First-principles data

compound, symmetry, method, EFG tensor eigenvalue Vzz for K [×10²¹ V/m²], K quadrupolar asymmetry parameter ηQ, modulus of the potassium nuclear quadrupole coupling e²Qq/h [MHz], highest nuclear quadrupole resonance frequency of potassium [MHz], EFG tensor eigenvalue Vzz for Ga [×10²¹ V/m²], Ga quadrupolar asymmetry parameter ηQ
orthorhombic KGaF4 (potassium tetrafluorogallate), Cmcm, DFT (r2SCAN), -1.70, 0.57, 2.48, 1.31, -8.76, 0.04